Computed values

## one absorbed water molecule (undissociated or split into a hydroxyl pair) in amorphous InGaZnO<sub>4</sub> prepared at a cooling rate of 270 K/ps, at a site beside a void where it rests at charge 0 as two hydroxyls, with O bonded to Ga at 1.88 Å, In at 2.14 Å, and O bonded to Ga at 1.90 Å, In at 2.24 Å
HSE results
remark: a learned potential made the glass; not checked against measurements, and a related check on crystals missed; one site in one model; includes a lasting rearrangement of the glass
energy change on splitting the molecule into two hydroxyl groups: -0.43 eV